one Ar atom on free-standing graphene with a six-atom hole (one ring)
functional: transition-state theory on RPBE-D3(0) on r²SCAN+rVV10 geometries
remark: not checked against measurements; rough, by a factor of ten or more; no tunnelling
common logarithm of the passage rate in s⁻¹ through one opening from gas at 1 bar and 25 °C: -3.8
common logarithm of the passage rate in s⁻¹ through one opening from gas at 1 bar and 400 °C: 1.9

lone Co adatom at a B-type step edge on the Co(0001) surface
functional: RPBE
remark: the same calculation in r2SCAN+rVV10 missed its lab check on barriers
activation energy for adatom hopping on the upper terrace: 0.105 eV
hopping activation energy along the base of the step: 0.331 eV
downhill hopping barrier across the step, from the upper edge: 0.757 eV
additional step-edge barrier for hopping down, taken as descent saddle energy minus terrace saddle energy: 0.685 eV
descent saddle-point energy for the exchange mechanism, relative to the upper-edge adsorption site: 0.287 eV
Ehrlich–Schwoebel barrier for exchange (step-descent saddle energy minus terrace saddle energy): 0.215 eV

Ta₂N (ditantalum nitride) (space group P3̄m1, trigonal), r2SCAN lattice parameters and atomic positions
functional: HSE06 + Boltzmann transport with a constant mean free path
remark: the same calculation in r2SCAN missed its lab check
low-field ordinary Hall constant at 295 K for a field applied along the a direction (positive if hole-like): -0.254 ×10⁻¹⁰ m³/C
295 K low-field ordinary Hall coefficient (B along c, electrons negative, holes positive): -1.60 ×10⁻¹⁰ m³/C
ordinary R_H at 295 K (low-field limit, directional average, negative if electron-like): -0.705 ×10⁻¹⁰ m³/C

2H-molybdenum disulphide, substitutional iron impurity at the molybdenum site
functional: r²SCAN+rVV10
Fe–S nearest-neighbour bond length for charge -1: 2.25 angstrom
displacement of Fe from the lattice site in charge state -1: 0.20 angstrom

single-layer α-In₂Se₃, biaxial strain ε = -4%, relaxation started from a polar configuration, tetrahedrally coordinated metal below and octahedrally coordinated metal above
functional: DFT-PBEsol
remark: not checked against measurements; another form is lower than the polar one
energy of the valence band top measured from the vacuum level above: -6.017 eV
vacuum-aligned CBM (top-side vacuum reference): -5.222 eV

tetragonal (P42/nmc) HfO2 with Ti on 12.5% of the cation sites, clamped to the polar phase's (001) plane at 0% biaxial strain, in its own lowest orientation, one quasi-random Hf28Ti4O64 cell
functional: r²SCAN+rVV10
remark: not checked against measurements; the tetragonal cell is distorted, and is tetragonal only on average
mean electronic dielectric constant: 4.90

aqueous half-reaction [Cu(NH3)4(H2O)2]²⁺ + e⁻ ⇌ [Cu(NH3)4]⁺ + 2 H2O
functional: PBE0-D3(BJ)/SMD//B3LYP-D4 with no outer waters and a literature proton hydration energy
remark: the same calculation in ωB97M-V/SMD missed its lab check; the method's mean absolute error on like measurements is 0.38 V
E°_red (vs. SHE): -0.08 V

the reaction H2* → 2 H* on Si-terminated tetragonal MoSi2(112)
functional: optB88-vdW//rev-vdW-DF2
remark: the same calculation in rev-vdW-DF2 missed its lab check
E_a from the adsorbed reactant: 0.76 eV
saddle-point energy with respect to the gaseous reactant: 0.69 eV

dissociation of C₂F₅Br⁻ into CF₂BrCF₂ and F⁻ in the gas phase, parent molecule: bromopentafluoroethane
functional: ωB97M-V//ωB97X-D3(BJ)
remark: not checked against measurements
D(0 K): 2.96 eV

bilayer of MoSSe (S-Mo-Se from the bottom) on MoSSe (Se-Mo-S from the bottom) sliding from AbA BaB to AbA CbC stacking, anion positions in capital letters, lowest atomic plane first
functional: optB86b-vdW
remark: not checked against measurements
lattice parameter fixed to that of the isolated monolayer: 3.225 angstrom

layered hexagonal phase of Zn₀.₆₇Mg₀.₃₃O with yttrium on 8.33% of the cation sites and a compensating cation-vacancy concentration of 4.17% of those sites, constrained to stay flat, fully relaxed, single Zn₂₆Mg₁₆Y₄O₄₈ SQS
functional: HSE06 on r²SCAN+rVV10 geometries
remark: not checked against measurements
valence band edge relative to the wurtzite VBM, with levels aligned at the anions: 0.20 eV
LUMO level relative to the wurtzite phase's LUMO, aligned at the anions: 0.11 eV

single In_Si defect 4.5 Å beneath the Si-terminated CoSi₂(111) surface
functional: rev-vdW-DF2
remark: this method missed its lab check on pure metals; the thin clean slab is slightly more stable with its upper planes slid
ΔE_sub (In from InH₃(g) − 3/2 H₂(g), Si to Si(s)): -0.15 eV
segregation energy E_seg with respect to the same type of site at a depth of 6.1 Å (negative if this site is favoured): -0.01 eV

monoclinic HfO2 (space group P21/c), Al on Hf's site, charge 0, spin 1/2, about C1 symmetry, nucleus: O with 3 Hf at 2.03 to 2.16 Å, 2.94 Å from the atom with the most spin
functional: hybrid DFT (HSE06)
remark: a lower, rearranged state exists
p-orbital spin population in the atom's PAW sphere: 0.020 electrons

a-SiO₂ (4.1 OH/nm²), tricarbonyl(2,3-dimethylbutadiene)ruthenium adsorbed on a full inhibitor layer of acetic acid (bound by AcOH + OH* → C2H3O2* + H2O; 3.4 per nm²), less one molecule per cell,, 1.45 nm² surface unit cell, gas-phase pressure of 10 Pa
functional: transition-state theory on r²SCAN+rVV10
remark: not checked against measurements; one patch of a glass that a learned potential made; the slab has a lower form; with estimated vibrations
log10 θ_eq of the intact molecule at 250 °C, neglecting reactions: -8.3

the reaction CHCHCHCHCHCH* → 2 CHCHCH* on Cu(111)
functional: rev-vdW-DF2
remark: not checked against measurements
energy of reaction with all species adsorbed separately: 1.24 eV

aqueous etch step in which water breaks the Ge-H bond of SiGe (modeled as the cluster Ge(SiH₃)₂(OH)-H), extra explicit H2O: 3, medium: pure water, mechanism: direct with no adduct
functional: r²SCAN-D4/SMD//B3LYP-D4
remark: this method missed its lab check; ωB97M-V's barriers for Ge and SiGe are far above those from measured etch rates
Gibbs free energy of activation ΔG‡ at 25 °C for the greatest climb from the reactants or any previously reached minimum: 138.5 kJ mol⁻¹
log10 of the Eyring rate constant per bond (s⁻¹) in pure water at 25 °C: -11.5